Calculated properties

At the HSE06-D3(BJ)//r2SCAN+rVV10 with a CCSD(T) cluster correction level, the etch step (*O)SiF3 + HCOOH(g) → *OH + SiF3(OCHO)(g) (HCOOH breaking the last Si-O back bond; once the site has reacted with 2 HF) on (101) surface of α-cristobalite SiO2 with a single-silanol density of 4.9 nm⁻² (1.63 nm² cell) (remark: not checked against measurements) shows an initial-state adsorption energy E_ad (negative for binding) of -0.71 eV, an overall reaction energy (isolated reactants to isolated products) of 0.59 eV, a reaction energy before product desorption (relative to isolated reactants) of -0.08 eV and an energy required to desorb the volatile reaction product of 0.67 eV.